Computed values

- monoclinic Li<sub>2</sub>MnS<sub>4</sub>Sn (Pc): r2SCAN distance between the nearest tin and sulfur atoms 2.40 Å, distance between the nearest manganese and sulfur atoms 2.41 Å, distance between the nearest lithium and sulfur atoms 2.43 Å
- cubic BiPtTe (P2<sub>1</sub>3): r2SCAN+rVV10 distance between the nearest platinum and tellurium atoms 2.74 Å, distance between the nearest bismuth and platinum atoms 2.79 Å
- monoclinic InO<sub>3</sub>Ta (C2/m): r2SCAN distance between the nearest tantalum and oxygen atoms 1.86 Å, distance between the nearest indium and oxygen atoms 2.25 Å
- monoclinic Ag<sub>2</sub>GeTe<sub>3</sub> (Cc): r2SCAN+rVV10 distance between the nearest germanium and tellurium atoms 2.57 Å, distance between the nearest silver and tellurium atoms 2.72 Å
- monoclinic Ge<sub>2</sub>S<sub>3</sub>Sb (P2<sub>1</sub>/m): r2SCAN+rVV10 distance between the nearest germanium and sulfur atoms 2.31 Å, distance between the nearest antimony and sulfur atoms 2.49 Å
- orthorhombic AsCoNi (Amm2): r2SCAN distance between the nearest nickel and arsenic atoms 2.26 Å, distance between the nearest cobalt and arsenic atoms 2.41 Å
- orthorhombic cobaltous chromate (Cmcm): r2SCAN+U distance between the nearest chromium and oxygen atoms 1.61 Å, distance between the nearest cobalt and oxygen atoms 2.04 Å
- trigonal ScSiTe<sub>3</sub> (P-31m): r2SCAN+rVV10 first-neighbor distance r(Si–Si) 2.29 Å, distance between the nearest silicon and tellurium atoms 2.51 Å, distance between the nearest scandium and tellurium atoms 2.96 Å
- hexagonal MoSe<sub>6</sub>W<sub>2</sub> (P-6m2): r2SCAN+rVV10 distance between the nearest molybdenum and selenium atoms 2.53 Å, distance between the nearest tungsten and selenium atoms 2.53 Å
- Cs2UTe3 (C2/m): r2SCAN+rVV10 distance between the nearest uranium and tellurium atoms 3.10 Å, distance between the nearest cesium and tellurium atoms 3.58 Å
- cubic Ba<sub>2</sub>HfO<sub>6</sub>Sn (Fm-3m): r2SCAN distance between the nearest tin and oxygen atoms 2.07 Å, distance between the nearest hafnium and oxygen atoms 2.08 Å, distance between the nearest barium and oxygen atoms 2.94 Å
- tetragonal BaCe<sub>2</sub>MnS<sub>5</sub> (I4/mcm): r2SCAN distance between the nearest manganese and sulfur atoms 2.33 Å, distance between the nearest cerium and sulfur atoms 2.79 Å, distance between the nearest barium and sulfur atoms 3.41 Å
- orthorhombic zirconyl sulphate (Pnma): r2SCAN distance between the nearest sulfur and oxygen atoms 1.46 Å, distance between the nearest zirconium and oxygen atoms 1.93 Å
- tetragonal copper magnesium tin selenide (P-42m): r2SCAN distance between the nearest copper and selenium atoms 2.42 Å, distance between the nearest magnesium and selenium atoms 2.57 Å, distance between the nearest tin and selenium atoms 2.59 Å
- tetragonal Ca<sub>2</sub>O<sub>7</sub>SrTi<sub>2</sub> (I4/mmm): r2SCAN distance between the nearest titanium and oxygen atoms 1.91 Å, distance between the nearest calcium and oxygen atoms 2.24 Å, distance between the nearest strontium and oxygen atoms 2.74 Å
- monoclinic Ca<sub>3</sub>Mn<sub>2</sub>O<sub>14</sub>Si<sub>4</sub> (C2/c): r2SCAN+U distance between the nearest silicon and oxygen atoms 1.60 Å, distance between the nearest manganese and oxygen atoms 1.86 Å, distance between the nearest calcium and oxygen atoms 2.29 Å